Calculated properties

When As2In5N2P [R3m] (+0.8% biaxial strain parallel to (0001)) is calculated with EV93, the electronic DOS in a window of about ±0.2 eV centered on the Fermi energy is 0.078 states/eV per atom.
We ran HSE06 on CN3Ru2Ta2 [Pmm2] and found that its electronic DOS in a window of about ±0.2 eV centered on the Fermi energy is 0.299 states/eV per atom.
When L12 Pt3Ag [Pm-3m] (+2% uniaxial strain along [110]) is calculated with MN12-L, the electronic DOS in a window of about ±0.2 eV centered on the Fermi energy is 0.863 states/eV per atom and the Fermi velocity averaged over the Fermi surface is 4.413 10⁵ m/s.
When antiperovskite AlCGd3 (-3.6% equibiaxial strain in (001), other strain components zero) is calculated with HSE06, the electronic DOS in a window of about ±0.2 eV centered on the Fermi energy is 0.284 states/eV per atom, the degree of spin polarisation around EF is -6.50 %, the maximum local spin moment is 7.031 Bohr magnetons, the strain-induced change in total energy is 42.25 meV per atom and the half-trace of the in-plane stress tensor (compression negative) is -8.318 GPa.
We ran HSE06 on N4Y3Zr2 [P-3m1] and found that its electronic DOS in a window of about ±0.2 eV centered on the Fermi energy is 0.333 states/eV per atom.
We ran WC on Mn2MoPt [P4/mmm] and found that its electronic DOS in a window of about ±0.2 eV centered on the Fermi energy is 0.798 states/eV per atom, its Fermi velocity averaged over the Fermi surface is 3.924 10⁵ m/s, its degree of spin polarisation around EF is -32.53 % and its maximum local spin moment is 1.179 Bohr magnetons.
When HfIrMoZr [P4mm] is calculated with MS-B86bl, the electronic DOS in a window of about ±0.2 eV centered on the Fermi energy is 0.839 states/eV per atom and the Fermi velocity averaged over the Fermi surface is 3.279 10⁵ m/s.
When AuSnAs [P3m1] is calculated with TM, the electronic DOS in a window of about ±0.2 eV centered on the Fermi energy is 0.447 states/eV per atom and the Fermi velocity averaged over the Fermi surface is 9.531 10⁵ m/s.
We ran WC on tantalum(II) oxide [R-3m] (fixed VO cell) and found that its electronic DOS in a window of about ±0.2 eV centered on the Fermi energy is 0.338 states/eV per atom and its Fermi velocity averaged over the Fermi surface is 9.710 10⁵ m/s.
We ran LDA on Ta2NbIr [Ama2] and found that its electronic DOS in a window of about ±0.2 eV centered on the Fermi energy is 0.551 states/eV per atom.
We ran HSE06 on AuCdNiSr [R3m] (fixed SrNiAuZn cell) and found that its electronic DOS in a window of about ±0.2 eV centered on the Fermi energy is 0.317 states/eV per atom and its Fermi velocity averaged over the Fermi surface is 7.242 10⁵ m/s.
When Hg2SeTe [Pmmn] is calculated with PBEsol+U+SOC (remark: doubtful), the electronic DOS in a window of about ±0.2 eV centered on the Fermi energy is 0.501 states/eV per atom.
We ran r²SCAN on Ti4W [C2/m] and found that its electronic DOS in a window of about ±0.2 eV centered on the Fermi energy is 1.344 states/eV per atom.
We ran PBEsol on AuFe4Sc [F-43m] and found that its electronic DOS in a window of about ±0.2 eV centered on the Fermi energy is 0.877 states/eV per atom, its degree of spin polarisation around EF is -34.85 %, its VRH shear modulus G is 87.64 GPa, its polycrystalline Young's modulus (Hill) is 223.1 GPa, its elastic modulus C11 is 261.4 GPa and its elastic modulus C12 is 114.4 GPa.
When Au2MoPd2 [P-3m1] is calculated with OFR2, the electronic DOS in a window of about ±0.2 eV centered on the Fermi energy is 0.789 states/eV per atom.
When Sb2SrTl2 [R-3m] is calculated with HSE06, the electronic DOS in a window of about ±0.2 eV centered on the Fermi energy is 0.090 states/eV per atom.
When HfTa3W2 [P4/mmm] is calculated with optB86b-vdW, the electronic DOS in a window of about ±0.2 eV centered on the Fermi energy is 1.029 states/eV per atom.
We ran r²SCAN on WPt5 [P-62m] and found that its electronic DOS in a window of about ±0.2 eV centered on the Fermi energy is 1.032 states/eV per atom, its VRH shear modulus G is 72.55 GPa, its polycrystalline Young's modulus (Hill) is 201.1 GPa, its elastic modulus C11 is 432.2 GPa, its elastic modulus C12 is 228.3 GPa and its elastic modulus C13 is 219.5 GPa.
When NbS [P-6m2] (-2% biaxial strain in the (10-10) plane) is calculated with PBEsol, the electronic DOS in a window of about ±0.2 eV centered on the Fermi energy is 0.569 states/eV per atom, the Fermi velocity averaged over the Fermi surface is 5.957 10⁵ m/s, the strain-induced change in total energy is 14.74 meV per atom and the half-trace of the in-plane stress tensor (compression negative) is -7.786 GPa.
We ran rev-vdW-DF2 on AlCSc2Zr [P4/mmm] and found that its electronic DOS in a window of about ±0.2 eV centered on the Fermi energy is 0.398 states/eV per atom.
When CoCu5 [Cmmm] is calculated with PBEsol, the electronic DOS in a window of about ±0.2 eV centered on the Fermi energy is 0.846 states/eV per atom, the degree of spin polarisation around EF is -62.83 % and the maximum local spin moment is 1.276 Bohr magnetons.
We ran HSE12s on Al3Hf2Pd [R-3m] and found that its electronic DOS in a window of about ±0.2 eV centered on the Fermi energy is 0.550 states/eV per atom.
When ruthenium monosilicide [P2_1/c] (fixed CoSi cell) is calculated with HSE12s, the electronic DOS in a window of about ±0.2 eV centered on the Fermi energy is 0.225 states/eV per atom.
We ran r²SCAN on osmium disilicide [Fm-3m] and found that its electronic DOS in a window of about ±0.2 eV centered on the Fermi energy is 0.620 states/eV per atom and its Fermi velocity averaged over the Fermi surface is 6.869 10⁵ m/s.
We ran HSE06 on Nb4Ta3 [I4/mmm] (+0.75% biaxial strain parallel to (110)) and found that its electronic DOS in a window of about ±0.2 eV centered on the Fermi energy is 1.151 states/eV per atom, its strain-induced change in total energy is 0.553 meV per atom and its half-trace of the in-plane stress tensor (compression negative) is 0.979 GPa.
When AlCuRu [I4mm] is calculated with r²SCAN+rVV10, the electronic DOS in a window of about ±0.2 eV centered on the Fermi energy is 0.953 states/eV per atom, the Fermi velocity averaged over the Fermi surface is 3.002 10⁵ m/s, the Drude ħω_p (rms average over x, y and z) is 4.823 eV, the in-plane Drude plasma frequency is 5.110 eV, the c-axis Drude plasma frequency is 4.192 eV and the ρ × λ (directional average) is 7.713 10⁻¹⁶ Ω m².
We ran r²SCAN+rVV10 on VTiSn2C4 [P3m1] and found that its electronic DOS in a window of about ±0.2 eV centered on the Fermi energy is 0.321 states/eV per atom.
We ran r²SCAN on AsHfPTi [P6_3mc] and found that its electronic DOS in a window of about ±0.2 eV centered on the Fermi energy is 0.298 states/eV per atom.
We ran LDA on CdF6NaRb [P312] (+4.5% shear, axes [11-20] and [0001]) and found that its electronic DOS in a window of about ±0.2 eV centered on the Fermi energy is 1.184 states/eV per atom, its strain-induced change in total energy is 1.676 meV per atom and its τ is 0.674 GPa.
We ran MS1 on TaFePtPd [I-4m2] (+1% biaxial strain in the (001) plane) and found that its electronic DOS in a window of about ±0.2 eV centered on the Fermi energy is 0.477 states/eV per atom, its Fermi velocity averaged over the Fermi surface is 3.983 10⁵ m/s, its degree of spin polarisation around EF is -32.28 %, its maximum local spin moment is 2.234 Bohr magnetons, its strain-induced change in total energy is 2.868 meV per atom and its half-trace of the in-plane stress tensor (compression negative) is 3.164 GPa.
We ran PBEsol on Ba2TaSnO6 [P4/mmm] (at 8 GPa) and found that its electronic DOS in a window of about ±0.2 eV centered on the Fermi energy is 0.270 states/eV per atom.
We ran r²SCAN on BaF2Sr [R-3m] and found that its electronic DOS in a window of about ±0.2 eV centered on the Fermi energy is 0.246 states/eV per atom and its Fermi velocity averaged over the Fermi surface is 2.707 10⁵ m/s.